DFT results

Within r2SCAN+rVV10 on rescaled rev-vdW-DF2 geometries, a substitutional Br atom in the topmost atomic layer of the stepped Rh(211) surface (Br moves off-site on relaxation) (remark: the same calculation in rev-vdW-DF2 missed its lab check on pure metals; the slab may have a lower magnetic state) is found to have a Br_Rh defect formation energy with chemical potentials fixed by gas-phase HBr minus ½ H2 for Br and the elemental solid for Rh of -1.72 eV and a segregation energy E_seg with respect to the same type of site at a depth of 4.5 Å (negative if this site is favoured) of -5.22 eV.
Within RPBE on rescaled rev-vdW-DF2 geometries, As substituting for one Ru atom at a depth of 4.2 Å in Ru/Si-terminated RuSi(110) (CsCl structure) (remark: the same calculation in rev-vdW-DF2 missed its lab check on pure metals) is found to have a reaction energy of As-for-Ru substitution by AsH3 gas, with 3/2 H2(g) and solid Ru as by-products of 3.94 eV.